gas-phase ion-pair formation e⁻ + AlMe2(hmds) → AlMe(hmds)⁺ (rearranged) + CH3⁻ + e⁻, hmds: bis(trimethylsilyl)amido by B2GP-PLYP-D3(BJ)//ωB97X-D3(BJ) (remark: not checked against measurements) -> thermochemical threshold Eth(0 K) 8.92 eV
gas-phase dissociative ionization e⁻ + CoCp(C4H6) → CoCp + 1,3-C4H6⁺ + 2 e⁻, ligand: butadiene by B2GP-PLYP-D3(BJ)//ωB97X-D3(BJ) (remark: not checked against measurements) -> thermochemical threshold Eth(0 K) 12.15 eV
gas-phase ion-pair formation e⁻ + Co(CO)(NO)(NMe3) → Co(NO)(NMe3)⁻ (as loosely held pieces) + CO⁺ + e⁻ by ωB97M-V//ωB97X-D3(BJ) (remark: not checked against measurements; spin-contaminated) -> thermochemical threshold Eth(0 K) 15.58 eV
the gas-phase ion-pair formation e⁻ + SiBr(NMe2)2 → SiBr(NMe2)⁻ + NMe2⁺ (rearranged) + e⁻ by r2SCAN-D4//ωB97X-D3(BJ) (remark: not checked against measurements) -> thermochemical threshold Eth(0 K) 7.42 eV
gas-phase dissociative electron attachment e⁻ + CrO2Et2 → Cr(O)Et2⁻ + O by B2GP-PLYP-D3(BJ)//ωB97X-D3(BJ) (remark: not checked against measurements; the double hybrid and the other functionals disagree) -> thermochemical threshold Eth(0 K) 5.27 eV
reaction SbH2(NiPr2)(g) + e⁻ → SbH2(g) + NiPr2⁻(g) by CCSD(T)//ωB97X-D3(BJ) (remark: not checked against measurements) -> thermochemical threshold Eth(0 K) 1.17 eV
gas-phase DEA channel SnCl3(O2CH) + e⁻ → SnCl2(O2CH)⁻ (rearranged) + Cl by CCSD(T)//ωB97X-D3(BJ) (remark: not checked against measurements) -> thermochemical threshold Eth(0 K) -0.46 eV
gas-phase dissociative ionization e⁻ + Hf(allyl)(NMe2)3 → Hf(allyl)(NMe2)2 + NMe2⁺ (rearranged) + 2 e⁻ by PBE0-D3(BJ)//ωB97X-D3(BJ) (remark: not checked against measurements) -> thermochemical threshold Eth(0 K) 9.23 eV
gas-phase ion-pair formation e⁻ + ZrPh(OMe)3 → Zr(OMe)3⁺ + Ph⁻ + e⁻ by B2GP-PLYP-D3(BJ)//ωB97X-D3(BJ) (remark: not checked against measurements) -> thermochemical threshold Eth(0 K) 8.38 eV
gas-phase electron-impact dissociative ionization e + Sb(NCO)3 → Sb(NCO)2⁺ + NCO + 2e by ωB97M-V//ωB97X-D3(BJ) (remark: not checked against measurements) -> thermochemical threshold Eth(0 K) 11.35 eV
gas-phase dissociative ionization e⁻ + VCpF → VF⁺ + Cp + 2 e⁻ by ωB97M-V//ωB97X-D3(BJ) (remark: not checked against measurements; unsure, as CCSD(T) disagrees) -> thermochemical threshold Eth(0 K) 11.87 eV
gas-phase reaction Sn(allyl)Cl3 + e⁻ → SnCl3⁺ + C3H5 + 2 e⁻ by CCSD(T)//ωB97X-D3(BJ) (remark: not checked against measurements) -> thermochemical threshold Eth(0 K) 10.98 eV
gas-phase ion-pair formation e⁻ + Pt(C2Me2)(CO)2 → Pt(C2Me2)(CO)⁻ + CO⁺ + e⁻, C2Me2: 2-butyne by PBE0-D3(BJ)//ωB97X-D3(BJ) (remark: not checked against measurements) -> thermochemical threshold Eth(0 K) 14.69 eV
gas-phase dissociative electron attachment e⁻ + MnCp(CO)2(NCMe) → Mn(CO)2(NCMe)⁻ + Cp, NCMe: acetonitrile by PBE0-D3(BJ)//ωB97X-D3(BJ) (remark: not checked against measurements; the double hybrid and the other functionals disagree; a ground state's spin is unsure) -> thermochemical threshold Eth(0 K) 2.09 eV
gas-phase dissociative ionization e⁻ + LaPhCl2 → LaCl2 + Ph⁺ + 2 e⁻ by CCSD(T)//ωB97X-D3(BJ) (remark: not checked against measurements) -> thermochemical threshold Eth(0 K) 11.68 eV
gas-phase ion-pair formation e⁻ + LaH(iPr)2 → La(iPr)2⁺ + H⁻ + e⁻ by CCSD(T)//ωB97X-D3(BJ) (remark: not checked against measurements) -> thermochemical threshold Eth(0 K) 6.61 eV
gas-phase electron-impact dissociative ionization e + AlH2(NiPr2) → AlH2⁺ + NiPr2 + 2e by CCSD(T)//ωB97X-D3(BJ) (remark: not checked against measurements) -> thermochemical threshold Eth(0 K) 11.14 eV
gas-phase dissociative ionization e⁻ + Sn(OH)(iPr-amd) → Sn(OH)⁺ + iPr-amd + 2 e⁻, iPr-amd: N,N'-diisopropylacetamidinato by r2SCAN-D4//ωB97X-D3(BJ) (remark: not checked against measurements) -> thermochemical threshold Eth(0 K) 10.24 eV
the gas-phase ion-pair formation e⁻ + HfF(NMe2)3 → HfF(NMe2)2⁻ + NMe2⁺ (rearranged) + e⁻ by PBE0-D3(BJ)//ωB97X-D3(BJ) (remark: not checked against measurements) -> thermochemical threshold Eth(0 K) 9.51 eV
gas-phase dissociative electron attachment e⁻ + SnMe3(NHMe) → SnMe2(NHMe)⁻ + CH3 by CCSD(T)//ωB97X-D3(BJ) (remark: not checked against measurements) -> thermochemical threshold Eth(0 K) 1.16 eV
gas-phase electron-impact dissociative ionization TaF4(NiPr2) + e⁻ → NiPr2⁺ (rearranged) + TaF4 + 2e⁻ by PBE0-D3(BJ)//ωB97X-D3(BJ) (remark: not checked against measurements) -> thermochemical threshold Eth(0 K) 8.34 eV
gas-phase ion-pair formation e⁻ + Si(NMe2)2(OMe) → Si(NMe2)(OMe)⁺ + NMe2⁻ + e⁻ by CCSD(T)//ωB97X-D3(BJ) (remark: not checked against measurements) -> thermochemical threshold Eth(0 K) 9.46 eV
gas-phase dissociative electron attachment e⁻ + Hf(NHMe)(NMe2)3 → Hf(NHMe)(NMe2)2 + NMe2⁻ by ωB97M-V//ωB97X-D3(BJ) (remark: not checked against measurements) -> thermochemical threshold Eth(0 K) 3.65 eV
gas-phase ion-pair formation e⁻ + HfI(NMe2) → HfI⁻ + NMe2⁺ (rearranged) + e⁻ by ωB97M-V//ωB97X-D3(BJ) (remark: not checked against measurements) -> thermochemical threshold Eth(0 K) 9.06 eV